| formula | symmetry | case | lab value | method | remark | result |
|---|---|---|---|---|---|---|
| Cs1 F4 Li1 Zn1 | P4/mmm | - | - | r²SCAN | - | effective mass of electrons 0.55 mₑ |
| Mn1 W1 | Pm-3m | - | - | PW91 | not the ground state; doubtful | net spin moment 0.2 μB per atom |
| ThCr2Si2-type BaRu2As2 | I4/mmm | (001) biaxial strain, ε = -2.25% | - | GGA-PBE | - | mean atomic volume 21 Å^3/atom |
| Al1 Mo1 Ru2 | Fm-3m | - | - | GGA-PBE | - | C44 108.9 GPa; Hill-averaged Poisson ratio 0.344; polycrystalline longitudinal elastic wave velocity vl 6.158 km/s; S-wave velocity of the polycrystalline material 3.004 km/s; Debye temperature (elastic) 414.1 K |
| Pb2SSe | P-1 | P-1 order | - | DFT-LDA | - | E − E(C2/m ordering) 1.390 meV/atom |
| Mn3 O4 | Fd-3m | - | Mn3 O4 (spinel): saturation moment per atom = 0.264 μB (4 K) | r²SCAN | - | net spin moment 1.9 μB per atom |
| Cu2 Pb1 Sn1 Te4 | I-4 | (100) biaxial strain, ε = +2.4% | - | r²SCAN | - | DOS within ~0.2 eV of EF 0.386 states/eV per atom |
| Mo2 S1 Te3 | - | 2D sheet | - | HSE06@PBE | doubtful | CBM depth below vacuum 3.4 eV |
| Hf3 Se8 Sn1 | P-3m1 | - | - | PBE+D3(BJ) | - | mean atomic volume 25 Å^3/atom |
| La1 Nb2 O8 Y1 | P2 | (100) biaxial strain, ε = +0.75% | - | r²SCAN | - | reciprocal of the direction-averaged inverse hole effective mass 1.978 mₑ; strain energy per atom 0.952 meV/atom; average in-plane stress (tensile positive) 1.828 GPa |
| Al1 B5 N6 | Amm2 | - | - | PBE+D3(BJ) | - | lattice parameter a 6.626 Å; unit-cell parameter b 2.589 Å; length of lattice vector c 13.75 Å; ρ 2.324 g/cm^3; average nearest-neighbor distance 1.475 Å; shortest N–neighbor distance in the first coordination shell 1.377 Å |
| C3 Nb4 Ta2 | P-3m1 | +1.5% [1-100] uniaxial strain | - | GGA-PBE | - | average transverse strain -0.401 % |
| Mo1 Te2 | Pnnm | - | - | GGA-PBEsol | doubtful | DOS within ~0.2 eV of EF 0.286 states/eV per atom |
| Hg1 S1 Se1 Zn1 | R3m | -3.6% [0001] uniaxial strain | - | PET-OMAD-S (machine-learned potential) | - | strain energy per atom 8.209 meV/atom; longitudinal stress in uniaxial tension (+) or compression (−) -3.012 GPa |
| Ge3 Ni2 Pt2 Si1 | Pm | - | - | PET-OMat-S (machine-learned potential) | - | K0 137 GPa |
| Co1 Mn1 Ni6 | R-3m | - | - | MEAM (force field) | - | C11 292.5 GPa; C12 165.9 GPa; C13 93.51 GPa; C33 363.6 GPa; C44 13.34 GPa |